Computed values

| formula | system | theory | Al–S distance between the reacting atoms in the transition state [angstrom] | Al–Cl distance between the reacting atoms in the transition state [angstrom] | Cl–Cu distance between the reacting atoms in the transition state [angstrom] |
|---|---|---|---|---|---|
| clean copper (111) surface | reaction [C4H9S]* + AlCl3 → Cl* + [C4H9S]AlCl2 at a full inhibitor layer of butanethiol (bound by BuSH → C4H9S* + ½ H2; 6.1 per nm²), 1.48 nm² supercell | r2SCAN+rVV10 | 3.01 | 2.20 | 4.35 |